First-principles data

When PuTl₃F₇ (No. 8) is calculated with DFT-r2SCAN, the saturation magnetization is 0.21 T. When Y₄PNS₂ (No. 10) is calculated with DFT-r2SCAN, the wavelength of the dip in reflectivity is 540 nm and the reflectivity at the dip is 10 %. When TiPbO₃ (No. 13) is calculated with r²SCAN + spin-orbit coupling, the spin-splitting energy ΔE (VB) is 0.00 meV, the spin-splitting parameter α of the valence band is 0.00 eV Å, the spin-splitting energy ΔE (CB) is 0.00 meV and the spin-splitting strength α in the conduction band is 0.00 eV Å. When ZrIn5 (Cm) is calculated with DFT-r2SCAN (remark: elastically unstable), the crystal density is 7.62 g/cm^3.